AgPS3 (C2/m)
functional: DD-r2SCANH with spin-orbit coupling
calculated band gap: 2.62 eV

Li2SrCoO4 (I-42m)
functional: r²SCAN
shear modulus: 43 GPa
Young's modulus: 112 GPa